| compound | space group | system | functional | remark | result |
|---|---|---|---|---|---|
| α-cristobalite SiO2(101) with 4.9 single silanols per nm² | - | Hf atom (in C6H19HfInN3O2; bonded to O and 3 N) of the adsorbed product of the step In-O-H* + Hf(NMe2)4 → In-O-Hf(NMe2)3* + HNMe2 (earlier: InMe3 binds at O-H and loses Me as CH4, then H2O replaces the grafted group's Me with OH, releasing CH4 (twice)), coverage 0.61 per nm² | r2SCAN ΔSCF on r2SCAN+rVV10 geometries | not checked against measurements; the product may have lower forms; less sure for a transition metal in a compound | core-level Hf 4f7/2 binding-energy shift (relative to Hf bonded to 4 N in gaseous Hf(NMe2)4) 1.26 eV; initial-state part of the Hf 4f7/2 shift (relative to Hf bonded to 4 N in gaseous Hf(NMe2)4) 1.70 eV; final-state (screening) part of the Hf 4f7/2 shift (relative to Hf bonded to 4 N in gaseous Hf(NMe2)4) -0.44 eV |
| loss of one H atom from adsorbed HCN to the surface, forming CN* and H*, on Al-terminated CuAl2(001) (θ phase) | - | - | RPBE//rev-vdW-DF2 | not checked against measurements; the surface itself rearranges | reaction energy (each species adsorbed separately) 0.41 eV |
| gas-phase reaction Al(CH3CH(CH3)O)I2 → Al(CH3CH(CH3)O)I + I | - | - | CCSD(T)//PBE0-D3(BJ) | not checked against measurements | reaction enthalpy at 298 K 336.0 kJ/mol |
| unsupported 3-cation-layer ZrO2 (110) slab cleaved from the monoclinic P21/c phase | - | before adsorption | r2SCAN+rVV10 | not checked against measurements | spacing between cation layers 1 and 2 (counted from the face with the higher vacuum level) 1.459 Å; spacing between cation layers 2 and 3 (counted from the face with the higher vacuum level) 2.001 Å |
| ζ-Zn13Co | - | - | optB88-vdW//rev-vdW-DF2 | not checked against measurements | energy of formation -0.05 eV/atom |
| amorphous In-Ga oxide (In:Ga = 1:1) | - | Ga atom (bonded to 4 O at 1.82 to 1.88 Å) (the lower in coupling of 2 such), defect-free, quenched sample 3 | DFT-r2SCAN | such values missed their lab check; a learned potential made the glass | quadrupole coupling C_Q of ⁷¹Ga -9.4 MHz; field-gradient asymmetry η 0.74 |
| IrO(MeCp) adsorbed on Ir(211) | - | - | r2SCAN+rVV10//rev-vdW-DF2 | the same calculation in rev-vdW-DF2 missed its lab check | formation energy (against Ir(s), CH4(g), H2O(g) and H2(g)) 5.22 eV |
| the gas-phase dissociative electron attachment e⁻ + CoH(CO) → CoH⁻ + CO | - | - | CCSD(T)//ωB97X-D3(BJ) | not checked against measurements; a ground state's spin is unsure | thermochemical threshold energy at 0 K 0.94 eV |
| Si | - | substitutional nitrogen impurity | DFT-HSE06 | this method missed its lab check | highest stable charge 1 e; lowest stable charge -1 e |
| gas-phase reaction e + SO2Cl2 → SO2Cl + Cl⁺ + 2e | - | - | PBE0-D3(BJ)//ωB97X-D3(BJ) | not checked against measurements | thermochemical threshold energy at 0 K 15.52 eV |
| P42/nmc HfO2 containing 12.5 cation% La, 6.25 cation% Ce and compensating vacancies on 3.12% of O sites | - | zero pressure, one Hf26La4Ce2O62 SQS | r2SCAN+rVV10 | this method missed its lab check; the polar phase is strongly distorted; the tetragonal cell is distorted, and is tetragonal only on average | energy relative to the polar Pca21 phase -5.9 meV per formula unit |
| amorphous TiO2 surface with an OH density of 4.1 nm⁻² | - | reaction O-[C6H11]* + MoO2Cl2 → O-MoOCl2(O[C6H11])* at a full inhibitor layer of 3-hexyne (bound by hexyne + H* → C6H11*; 2.7 per nm²), simulation cell cross-section 1.46 nm² | r2SCAN+rVV10 | an unconfirmed saddle; one patch of a glass that a learned potential made | Bader charge of the reacting C atom at the transition state 0.86 e; Bader charge of the reacting Mo atom at the transition state 2.31 e |
| TiCl4 on fluorinated rutile SnO2(110) (4.7 terminal F and 4.7 bridging F per nm²) | - | coverage 0.78 × 10¹⁴ cm⁻², molecular state | HSE06-D3//r2SCAN+rVV10 | not checked against measurements; the gap nearly closes, so it's sensitive to the cell and method; depends on the slab's thickness | adsorption energy (negative if bound) -0.55 eV |
| TiN | Fm-3m | unsupported nanowire of diameter 0.48 nm with its axis along [111], made, 14-atom Ti7N7 repeat unit | RPBE on rescaled r2SCAN geometries | - | density of states at the Fermi level 0.523 states/(eV atom) |
| benzaldehyde adsorbed on bare Ru(0001) | - | coverage 0.99 × 10¹⁴ cm⁻², molecular state | vdW-DF2 | - | shortest bond from adsorbate O to surface Ru 2.16 Å |
| P substituting for Si at the coincidence interface of Si-terminated CoSi2(111) with Ti(0001) | - | one solute atom per 0.86 nm², matched at 7:12 surface cells, rotated by 10.9°, Ti strained by -2.2% and -2.2% | DFT-r2SCAN | this method missed its lab check; an idealized interface, with no sites tried inside the Ti; the partner has distorted; the fracture surfaces are metastable; the host has moments that may be an artifact; the interface was relaxed in a higher electronic state; the conductor would break within itself first | Rice-Wang change in the work of separation per solute atom (negative if embrittling) (solute on the Ti fracture surface) 0.16 eV; change in the work of separation per area (solute on the Ti fracture surface) 0.03 J/m² |
| gas-phase dissociation TiMeF → TiF + CH3 | - | - | r2SCAN-D4//ωB97X-D3(BJ) | not checked against measurements | bond dissociation energy at 0 K 2.61 eV |
| O vacancy near the interface of monoclinic HfO2(001) on amorphous SiO2 | - | 0.8 Å into the monoclinic HfO2 layer from interface 2, 2-fold coordinated by Hf | DFT-HSE06 | one site in one model; this method missed its lab check | transition level above valence band of amorphous SiO2 (+1/0) 4.81 eV; transition level below conduction band of amorphous SiO2 (+1/0) 2.66 eV; transition level above valence band of monoclinic HfO2 (0/-1) 5.42 eV; transition level below conduction band of monoclinic HfO2 (0/-1) 0.26 eV; transition level above valence band of amorphous SiO2 (0/-1) 6.03 eV; transition level below conduction band of amorphous SiO2 (0/-1) 1.44 eV |
| elementary step SiH2I* + * → SiH2* + I* on TaSi2(10-12) with Si termination | - | - | harmonic transition-state theory on optB88-vdW//rev-vdW-DF2 | the same calculation in rev-vdW-DF2 missed its lab check on barriers; the surface itself rearranges | log10 of the backward rate constant in s⁻¹ (300 °C, per site at unit coverages) 4.9 |
| bcc W(110)/CsCl-type IrAl(110) interface | - | stacking listed from the bottom, 4:2 coincidence supercell, up to 2.9% strain, close-packed rows aligned | DFT-r2SCAN | an idealized interface | interlayer spacing (between the lower W and the upper IrAl) 2.25 Å; shortest W-Al distance (between the lower W and the upper IrAl) 2.72 Å; shortest W-Ir distance (between the lower W and the upper IrAl) 2.72 Å |
| reaction of the F⁻ anion with MoO2(OH)–OMoO2OH (model compound for MoO3) that cleaves the Mo–O linkage in water | - | 3 additional explicit water molecules, 1 M etchant, pathway in which the metal first binds the incoming group | ωB97M-V/SMD//B3LYP-D4 | this method missed its lab check; the vibrations don't confirm a saddle; the metal has fewer neighbors than in many solids, so may react far more easily than its film; the metal may hold too few waters; ωB97M-V's barriers on metals are below measured ones; forms with a further bridge, which can be much lower, were left out | gas-phase electronic part of the Gibbs energy barrier at 25 °C 46.0 kJ/mol; continuum solvation part of the Gibbs energy barrier at 25 °C -16.1 kJ/mol; zero-point part of the Gibbs energy barrier at 25 °C -4.7 kJ/mol; thermal enthalpy part of the Gibbs energy barrier at 25 °C -3.0 kJ/mol; entropic (-TΔS) part of the Gibbs energy barrier at 25 °C 5.3 kJ/mol |
| Al0.83Sc0.17N, layered hexagonal, buckling suppressed by constraint, In dopant on 8.33% of cation sites | - | zero pressure, one Al36Sc8In4N48 SQS | DFT (LDA) | the same calculation in HSE06 missed its lab check | calculated band gap (counting any defect levels) 2.22 eV |
| monoclinic HfO2 | - | hafnium-site vacancy, charge -3, spin 1/2, about C1 symmetry, nucleus: O with 2 Hf at 1.91 to 1.95 Å, 2.85 Å from the atom with the most spin | DFT-HSE06 | this charge is never the stable one | principal ¹⁷O hyperfine value (smallest in size) -1.12 MHz; principal ¹⁷O hyperfine value (middle in size) -1.51 MHz; principal ¹⁷O hyperfine value (largest in size) -9.21 MHz; core-polarization part of the isotropic ¹⁷O hyperfine coupling 1.88 MHz |
| hydrolytic cleavage of the Ge–O bond in a Ge(OH)2F-OSiH3 cluster representing the oxide of SiGe in water | - | in neat water with 3 additional explicit waters, associative route | ωB97M-V/SMD//B3LYP-D4 | this method missed its lab check | Gibbs energy of the product complex relative to the separated reactants (25 °C) 16.3 kJ/mol |
| a-InGaZnO (In:Ga:Zn = 3:2:1) | - | O atom (bonded to 2 In and 2 Ga; 3.33 Å from the defect) at an O vacancy (charge 0; the missing O was bonded to 2 In and 1 Zn; nearest metals In at 1.6 Å, In at 2.3 Å, Ga at 2.8 Å, Zn at 2.9 Å and Ga at 3.4 Å) | DFT-r2SCAN | not checked against measurements; a learned potential made the glass; with the core hole its sign may differ | initial-state O 1s binding-energy shift (relative to its element's mean in the defect-free film) 0.29 eV; initial-state O 1s binding-energy shift (relative to the same atom without the defect) -0.06 eV |
| unsupported 8-cation-layer Hf0.5Zr0.5O2 (001) slab cleaved from the monoclinic P21/c phase | - | ordering: alternating Hf/Zr planes, in-plane lattice: relaxed, areas: as cut, adsorbates: none | r2SCAN+rVV10 | not checked against measurements; the k-mesh can miss a band edge | ionisation energy (face with the higher vacuum level) 7.67 eV; ionisation energy (face with the lower vacuum level) 7.49 eV; electron affinity (face with the higher vacuum level) 3.61 eV; electron affinity (face with the lower vacuum level) 3.43 eV; calculated band gap (counting any surface states) 4.06 eV |
| bixbyite In2O3 | Ia-3 | Fe on In's site, charge +2, spin 3/2, on the In site with 6 O at a mean 2.18 Å, about S6 symmetry, nucleus: O with 1 Fe at 1.91 Å and 3 In at 2.25 to 2.33 Å, 1.91 Å from the atom with the most spin, mean of 6 alike | DFT-HSE06 | - | net p spin on the atom (in its PAW sphere) -0.049 electrons |
| bare Mo(110) | - | surface Mo atom (bonded to 10 Mo, and to O of the adsorbate; level with the adsorbate-free surface's top heavy atom; one of 2 alike) beside reacted SOCl2 (split into S (on Mo), O (on Mo) and 2 × Cl (on Mo)), coverage 0.89 per nm² | r2SCAN ΔSCF on r2SCAN+rVV10 geometries | other products may be lower | core-level Mo 3d5/2 binding energy (from the Fermi level, calibrated to one measured line) 227.87 eV; core-level Mo 3d5/2 binding-energy shift (relative to the substrate's own line) -0.03 eV; initial-state part of the Mo 3d5/2 shift (relative to the substrate's own line) 0.05 eV; final-state (screening) part of the Mo 3d5/2 shift (relative to the substrate's own line) -0.08 eV |
| gas-phase dissociative ionization e⁻ + AlMe(OMe)2 → Al(OMe)2⁺ + CH3 + 2 e⁻ | - | - | ωB97M-V//ωB97X-D3(BJ) | not checked against measurements | thermochemical threshold energy at 0 K 10.43 eV |
| the reaction 10/3 TaSi2(s) + TaCp(CO)4(g) → 2 SiO2(s) + 14/3 SiC(s) + 13/3 TaC(s) + 5/2 H2(g) | - | - | RPBE//rev-vdW-DF2 | this method missed its lab check, putting depositions too far uphill | electronic reaction energy -10.78 eV; reaction free energy with each gas at 1 bar (200 °C) -11.06 eV; reaction free energy with each gas at 1 bar (300 °C) -10.99 eV; reaction free energy with each gas at 1 bar (400 °C) -10.93 eV |
| gas-phase fragmentation of precursor ion Ga(O2CH)2⁺ to product ion Ga(O2CH)⁺ and neutral O2CH | - | - | ωB97M-V//ωB97X-D3(BJ) | not checked against measurements | dissociation energy at 0 K 4.58 eV |
| clean Si(001)-2×1 having a lone carbon atom in the subsurface position just under the site | - | reaction SiH2Cl2(g) → SiHCl2* + H* (dissociative adsorption) at the two atoms of one dimer (bare Si and bare Si), periodic surface cell, 2.36 nm² | r2SCAN+rVV10 | - | Si-Si distance at the transition state (a bond that the reaction forms) 3.00 Å; H-Si distance at the transition state (a bond that the reaction forms) 1.68 Å; Si-H distance at the transition state (a bond that the reaction breaks) 1.61 Å; lower bound on the transition state's imaginary frequency 109 cm-1 |